Formula, Space group, Method, Result
MoSi4C5, P3m1, MACE-MPA-0 (machine-learned potential), G_VRH 122.2 GPa; VRH-averaged elastic modulus E 303.1 GPa; elastic stiffness constant C11 376.4 GPa; elastic stiffness constant C12 101.2 GPa; elastic stiffness constant C13 96.44 GPa; elastic stiffness constant C33 411.3 GPa
monoclinic ordered In0.5Ga0.5Sb, "Cc, monoclinic", PET-MAD-S 1.6+D3(BJ) (machine-learned potential), G_VRH 24.42 GPa; VRH-averaged elastic modulus E 62.30 GPa; highest phonon frequency at q = 0 for the cell used in the calculation 207.9 1/cm; relative energy vs. P3m1 ordering -3.573 meV atom⁻¹